- Ga_Ni defect 1.6 Å beneath the Ni/Si-terminated (010) surface of NiSi, indices refer to a cell with b < a < c: RPBE on rescaled rev-vdW-DF2 geometries (remark: the same calculation in rev-vdW-DF2 missed its lab check on pure metals; metastable, as a structure with a displaced host atom lies lower) substitution energy of Ga for Ni (Ga referenced to gas-phase GaH3 minus 3/2 H2, Ni to ferromagnetic bulk Ni) 0.75 eV, segregation energy E_seg with respect to the same type of site at a depth of 5.0 Å (negative if this site is favoured) -0.47 eV
- single zirconium atom substituted into the copper lattice 3.6 Å beneath the (100) face: BEEF-vdW on rescaled rev-vdW-DF2 geometries (remark: the same calculation in rev-vdW-DF2 missed its lab check on pure metals) substitutional formation energy E_form (Zr supplied by solid zirconium, Cu removed to solid copper) 0.40 eV, segregation energy E_seg with respect to the same type of site at a depth of 5.4 Å (negative if this site is favoured) 0.08 eV
- Sc in place of one Si atom in the top plane of the Si-terminated NiSi2(111) surface: RPBE on rescaled rev-vdW-DF2 geometries (remark: the same calculation in rev-vdW-DF2 missed its lab check on pure metals) substitutional formation energy E_form (Sc supplied by solid scandium, Si removed to solid silicon) -0.75 eV, segregation energy E_seg with respect to the same type of site at a depth of 4.6 Å (negative if this site is favoured) -0.25 eV
- Zn substituting for one N atom in the first atomic plane of the N-terminated (10-11) surface of TaN in the ε phase, Zn moves off-site on relaxation: r²SCAN+rVV10 on rescaled rev-vdW-DF2 geometries (remark: the same calculation in rev-vdW-DF2 missed its lab check on pure metals; metastable, as the impurity lies lower away from the site) substitution energy E_sub, Zn on N site, μ_Zn = μ(bulk Zn), μ_N = μ(NH3, gas) − 3/2 μ(H2) 2.31 eV, segregation energy E_seg with respect to the same type of site at a depth of 4.8 Å (negative if this site is favoured) -5.42 eV
- substitutional Sn on the Ti site 4.2 Å below the Si-terminated C49-TiSi2(021) surface, a < c < b setting: rev-vdW-DF2 (remark: this method missed its lab check on pure metals; the real surface would probably be partly covered by its own adatoms) substitution energy referenced to solid α-Sn and solid Ti 5.64 eV
- Sc_Ta defect 0.8 Å beneath the Si-terminated (10-12) surface of TaSi2: r²SCAN+rVV10 on rescaled rev-vdW-DF2 geometries (remark: the same calculation in rev-vdW-DF2 missed its lab check on pure metals) substitutional formation energy E_form (Sc supplied by solid scandium, Ta removed to solid tantalum) -0.26 eV, segregation energy E_seg with respect to the same type of site at a depth of 4.2 Å (negative if this site is favoured) -0.83 eV
- Ge substituting for one Ti atom at a depth of 0.4 Å in Si/Ti-terminated TiSi(210), a > c > b: rev-vdW-DF2 (remark: this method missed its lab check on pure metals) substitutional formation energy E_form (Ge supplied by solid germanium, Ti removed to solid titanium) 1.97 eV, segregation energy E_seg with respect to the same type of site at a depth of 5.1 Å (negative if this site is favoured) -2.10 eV
- Sn on Cu's site in amorphous Cu50Zr50, mean over sites: DFT-r2SCAN (remark: not checked against measurements; a learned potential made the glass) E_sub with μ_Sn and μ_Cu set to the bulk elements -0.48 eV
- Ga_Ni defect 4.3 Å beneath the Al-terminated (100) surface of NiAl: RPBE on rescaled rev-vdW-DF2 geometries (remark: the same calculation in rev-vdW-DF2 missed its lab check on pure metals; the clean slab may be magnetic; run without spin, though it may be magnetic) substitution energy of Ga for Ni (Ga referenced to gas-phase GaH3 minus 3/2 H2, Ni to ferromagnetic bulk Ni) 0.76 eV
- Ir in place of one Mo atom 1.5 Å below the Si-terminated Mo3Si(110) surface: RPBE on rescaled rev-vdW-DF2 geometries (remark: the same calculation in rev-vdW-DF2 missed its lab check on pure metals) substitutional formation energy E_form (Ir supplied by solid iridium, Mo removed to solid molybdenum) 0.37 eV, segregation energy E_seg with respect to the same type of site at a depth of 4.1 Å (negative if this site is favoured) -0.31 eV
- Rh in place of one Ru atom 4.2 Å below the Ru/Si-terminated CsCl-type RuSi(110) surface: r²SCAN+rVV10 on rescaled rev-vdW-DF2 geometries (remark: the same calculation in rev-vdW-DF2 missed its lab check on pure metals) substitutional formation energy E_form (Rh supplied by solid rhodium, Ru removed to solid ruthenium) 0.01 eV
- Mg substituting for one Si atom at a depth of 1.9 Å in Co/Si-terminated CoSi2(110): RPBE on rescaled rev-vdW-DF2 geometries (remark: the same calculation in rev-vdW-DF2 missed its lab check on pure metals) substitutional formation energy E_form (Mg supplied by solid magnesium, Si removed to solid silicon) 1.31 eV, segregation energy E_seg with respect to the same type of site at a depth of 3.8 Å (negative if this site is favoured) 0.14 eV
- Re on Ni's site in amorphous Ni50Ta50, mean over sites: PBEsol on r²SCAN geometries (remark: not checked against measurements; a learned potential made the glass; only 2 sites gave a value) E_sub with μ_Re and μ_Ni set to the bulk elements 0.70 eV
- Be-for-Ru substitution in amorphous Ru50Zr50, averaged over sites: DFT-r2SCAN (remark: not checked against measurements; a learned potential made the glass) E_sub with μ_Be and μ_Ru set to the bulk elements 0.34 eV
- Mn-for-Ti substitution at one site 4.2 Å below the TiN(100) surface: rev-vdW-DF2 (remark: this method missed its lab check on pure metals) substitutional formation energy referenced to a free Mn atom and solid Ti -0.47 eV
- Ga-for-Nb substitution in amorphous Ni60Nb40, averaged over sites: DFT-r2SCAN (remark: not checked against measurements; a learned potential made the glass; only 2 sites gave a value) E_sub with μ_Ga and μ_Nb set to the bulk elements -0.28 eV
- Ga-for-Ti substitution in amorphous Ti42Si8N50, averaged over sites: DFT-r2SCAN (remark: not checked against measurements; a learned potential made the glass) E_sub with μ_Ga and μ_Ti set to the bulk elements 2.82 eV
- Y-for-Ru substitution in amorphous Ru50Zr50, averaged over sites: RPBE on r²SCAN geometries (remark: not checked against measurements; a learned potential made the glass) E_sub with μ_Y and μ_Ru set to the bulk elements 1.42 eV
- Sb in place of one Mo atom 4.6 Å below the Si-terminated hexagonal MoSi2(10-11) surface: BEEF-vdW on rescaled rev-vdW-DF2 geometries (remark: the same calculation in rev-vdW-DF2 missed its lab check on pure metals) ΔE_sub (Sb from SbH3(g) − 3/2 H2(g), Mo to Mo(s)) 4.63 eV
- Zn-for-Ni substitution in amorphous Ni55W45, averaged over sites: DFT-r2SCAN (remark: not checked against measurements; a learned potential made the glass) E_sub with μ_Zn and μ_Ni set to the bulk elements 0.24 eV
- Na-for-Ru substitution in amorphous Ru70Ta30, averaged over sites: PBEsol on r²SCAN geometries (remark: not checked against measurements; a learned potential made the glass) E_sub with μ_Na and μ_Ru set to the bulk elements 2.87 eV
- Pd in place of one Si atom in the top plane of the Si-terminated NbSi2(10-12) surface: BEEF-vdW on rescaled rev-vdW-DF2 geometries (remark: the same calculation in rev-vdW-DF2 missed its lab check on pure metals; metastable, as the impurity lies lower away from the site) substitutional formation energy E_form (Pd supplied by solid palladium, Si removed to solid silicon) 0.80 eV, segregation energy E_seg with respect to the same type of site at a depth of 4.1 Å (negative if this site is favoured) -0.74 eV
- Pd on Zr's site in amorphous Ni50Zr50, mean over sites: RPBE on r²SCAN geometries (remark: not checked against measurements; a learned potential made the glass; only 2 sites gave a value) E_sub with μ_Pd and μ_Zr set to the bulk elements -0.54 eV
- one substitutional In in the first layer of Ni(100) in its ferromagnetic state: BEEF-vdW on rescaled rev-vdW-DF2 geometries (remark: the same calculation in rev-vdW-DF2 missed its lab check on pure metals) substitution energy of In for Ni (In referenced to gas-phase InH3 minus 3/2 H2, Ni to ferromagnetic bulk Ni) -3.29 eV, segregation energy E_seg with respect to the same type of site at a depth of 5.2 Å (negative if this site is favoured) -1.56 eV